DFT-r2SCAN predicts that Si6CSn5 (No. 5) has a volume of 23 A^3/atom. DFT-HSE06 gives CaYSe2 (No. 123) a density of states within about 0.2 eV of the Fermi energy of 0.242 states/eV per atom and an average Fermi velocity of 9.779 10⁵ m/s. DFT-HSE06 predicts that Ni5AuSn6 (No. 148) (-1.5% biaxial strain in the (0001) plane) has a volume of 18 A^3/atom. PET-OMat-S (machine-learned potential) predicts that Ca3MgAs2N6 (No. 1) has a G_VRH of 45.99 GPa, a Young's modulus E in the Hill approximation of 120.3 GPa, a highest Gamma-point phonon wavenumber of the calculated cell of 803.6 1/cm, a mixing energy relative to Mg2AsN3 and Ca2AsN3 in the Cmc21 structure of 18.49 meV atom⁻¹, a VRH Poisson's ratio of 0.308 and a longitudinal wave velocity of the polycrystalline aggregate of 6.823 km/s. HSE06+D3(BJ) gives As4Se5 (No. 11) (at 3 GPa) a computed minimum direct energy gap of 1.717 eV. DFT-r2SCAN predicts that ScGaAl2N4 (No. 160) (+1.5% biaxial strain in the (0001) plane) has an E_strain of 6.314 meV atom⁻¹ and an average in-plane stress (tensile positive) of 5.844 GPa. RPA@r²SCAN predicts that RuAl2 (P4/mmm) has a formation energy of -0.5 eV per atom. DFT-r2SCAN gives K2NaP (No. 216) a volume of 27 A^3/atom.